First-principles data

We ran a collision-limit estimate on PBE0-D3(BJ) with Lindemann falloff on the gas-phase reaction CH3CH(CH3)NCHCHNC(CH2)CH3 → CH3CHNCHCHNC(CH2)CH3 + CH3 (remark: not checked against measurements) and found that its log10 of an upper bound on the rate constant in s⁻¹ at 300 °C, in 100 Pa of N2 is -5.9.
When the gas-phase reaction Al(CH2CHCH2)(CH3)2 → Al(CH3)2 + CH2CHCH2 is calculated with a collision-limit estimate on PBE0-D3(BJ) with Lindemann falloff (remark: not checked against measurements), the log10 of an upper bound on the rate constant in s⁻¹ at 300 °C, in 100 Pa of N2 is -6.3.
When the gas-phase reaction CH3F → CH2F + H is calculated with a collision-limit estimate on r2SCAN-D4//PBE0-D3(BJ) with Lindemann falloff (remark: not checked against measurements), the log10 of an upper bound on the rate constant in s⁻¹ at 300 °C, in 100 Pa of N2 is -23.3.
We ran a collision-limit estimate on ωB97M(2)//PBE0-D3(BJ) with Lindemann falloff on the gas-phase reaction cyclo[C(CH3)(SiH3)CHCHCHCH] → MeCp + SiH3 (remark: not checked against measurements) and found that its log10 of an upper bound on the rate constant in s⁻¹ at 300 °C, in 100 Pa of N2 is -6.6.